DFT results

Compound & Space group & Case & Functional & Remark & Result & measured \\
\hline
W2Mo2STe7 & P3m1 & - & LDA & - & theoretical energy of the lowest unoccupied state relative to the highest occupied state 0.080 eV & - \\
Nb5WC3 & P3m1 & tantalum dopant on a tungsten site (TaW), on 1 of 4 sublattice sites & rVV10 & doubtful: it includes the strain energy of another functional's geometry & ΔE_sub -0.9 eV & - \\
Mg3Zn4O7 & R3 & neutral magnesium vacancy (VMg), calculated in a cell of 28 atoms & LDA & - & total spin magnetic moment of the cell 2 μB; maximum local spin moment 0.258 μB & - \\
Mo2CSi & P-6m2 & - & HISS & - & DOS within ~0.2 eV of EF 0.264 states/eV per atom; mean carrier speed at the Fermi energy 5.764 10⁵ m/s & - \\
Sn3Si13 & Cm & neutral Li interstitial, 32-atom cell, Si-rich & optB88-vdW & doubtful: it includes the strain energy of another functional's geometry & energy of formation 0.5 eV & - \\
KTlAu2Te2 & P-3m1 & (11-20) surface plane, film 4.7 angstroms in thickness & r2SCAN & - & average distance from each atom to its closest neighbor 2.842 angstrom; film thickness (nucleus to nucleus) 3.252 angstrom; smallest interatomic separation 2.608 angstrom & - \\
K2HfTaO6 & Fm-3m & strontium dopant on a potassium site (SrK), on 1 of 8 sublattice sites & r2SCAN & - & cell length a 8.134 angstrom; mean dopant–neighbour distance over the 12 closest atoms 2.808 angstrom; change in average atomic volume -0.264 % & - \\
Co2Cu5 & I4/mmm & - & PBEsol & - & mean atomic volume 11 Å^3/atom & - \\
RbMg4Bi3 & P4/mmm & neutral magnesium vacancy (VMg), relative to the pure elements, supercell of 32 atoms & r2SCAN & doubtful & energy of formation 1.8 eV & - \\
Zr2TiNb3N6 & P3m1 & boron dopant on a nitrogen site (BN) (site 3 of 6), on 1 of 24 sublattice sites & r2SCAN & - & cell length a 3.047 angstrom; lattice parameter c 16.40 angstrom; mean dopant–neighbour distance over the 6 closest atoms 2.252 angstrom; change in average atomic volume 0.703 % & - \\
Ag2TeI4 & I4/m & (100) surface plane, film 16.0 angstroms in thickness & LDA & doubtful: it includes the strain energy of another functional's geometry & surface formation energy 0.3 J m-2 & - \\
Y2AuZn7 & P-4m2 & neutral zinc-on-yttrium antisite (ZnY), calculated in a cell of 30 atoms & r2SCAN & - & mean outward NN displacement Δr around the defect 0.021 angstrom; greatest distance moved by any host atom 0.126 angstrom & - \\
NbSi4C5 & I-4m2 & - & HSE06 & - & DOS within ~0.4 eV of EF 0.225 states/eV per atom & - \\
Au2BrI & - & Zn substituting for Au in a sheet, 25% Zn & PBEsol & doubtful & work function φ 4.7 eV & - \\
NiAuSn4 & P2_1/c & (001) surface plane, film 13.2 angstroms in thickness & rev-vdW-DF2 & doubtful: it includes the strain energy of another functional's geometry & surface formation energy 0.5 J m-2 & - \\
Sr2PdAl & R3m & (11-20) surface, 4.4 Å film & HSE03 & doubtful & DOS within ~0.2 eV of EF 0.620 states/eV per atom & - \\
TaWSe3Te & P3m1 & neutral Te-on-W antisite (next to 6 Se), 36-atom cell & OFR2 & doubtful: the cells may differ in a second way, such as a distortion that only some of them made, so their differences needn't come from the stated change & DOS within ~0.4 eV of EF 0.428 states/eV per atom & - \\
PbSbO2I & P2_1/m & - & MS0 & doubtful: it includes the strain energy of another functional's geometry & formation energy per atom -1.2 eV per atom & - \\
Pd2InO4 & C2/c & - & OFR2 & - & DOS within ~0.4 eV of EF 0.346 states/eV per atom & - \\
MnAl6 & Cmcm & lithium dopant on a manganese site (LiMn), on 1 of 4 sublattice sites & r²SCAN+rVV10 & - & DOS within ~0.4 eV of EF 0.341 states/eV per atom & - \\
Ta4Pt & P-1 & - & r2SCAN & - & cell length a 3.424 angstrom; cell parameter along the b axis 5.317 angstrom; lattice parameter c 5.319 angstrom; density 17.57 g/cc; average distance from each atom to its closest neighbor 2.822 angstrom; mean interatomic distance between platinum and its 14 nearest neighbouring atoms 3.019 angstrom & - \\
SrCuNiP2 & I-4m2 & (100) surface plane, film 8.0 angstroms in thickness & HSE06 & - & DOS within ~0.2 eV of EF 0.400 states/eV per atom & - \\
In2Ga5As5Sb2 & Cm & Fe substituting for Ga (site 5 of 5), 1 in 15 & r2SCAN & doubtful: the moment doesn't fit the electron count, so bands are partly filled on this k-mesh & total spin magnetic moment of the cell 4 μB; maximum local spin moment 3.313 μB & - \\
Mg3Sc3CuGe2 & P-62m & (10-10) surface plane, film 18.1 angstroms in thickness & r2SCAN & - & DOS within ~0.2 eV of EF 0.418 states/eV per atom & - \\
Ag2CuSn & P4/mmm & Pd substituting for Cu, 1 in 8 & PBEsol & - & ΔE_sub -0.9 eV & - \\
1T-VS2 & - & tantalum dopant on a vanadium site (Ta_V), on 1 of 9 sublattice sites & r2SCAN & doubtful: it includes the strain energy of another functional's geometry & ΔE_sub -0.8 eV & - \\
Ni3Cu & C2/m & (010) surface, 3.7 Å film & r2SCAN & - & DOS within ~0.2 eV of EF 0.826 states/eV per atom; spin polarisation of the electronic states near the Fermi level -63.64 %; maximum local spin moment 0.881 μB & - \\
Cs2LuAgCl6 & Fm-3m & neutral silver vacancy (VAg), calculated in a cell of 40 atoms & PBEsol & - & total spin magnetic moment of the cell 1 μB; maximum local spin moment 0.138 μB & - \\
AgAlSe2 & P-4m2 & - & HSE06 & - & theoretical energy gap 1.9 eV & AgAlSe2 (chalcopyrite, I-42d): band gap = 2.55 eV \\
BaNiGe2 & R-3m & - & MACE-MPA-0 (machine-learned potential) & - & mean atomic volume 22 Å^3/atom & - \\
Mg3La4Co2 & P2/m & - & r2SCAN & - & mean atomic volume 27 Å^3/atom & - \\
TaW3Si8 & C2/m & (001) surface plane, film 11.9 angstroms in thickness & rev-vdW-DF2 & doubtful: it includes the strain energy of another functional's geometry & surface formation energy 2.6 J m-2 & - \\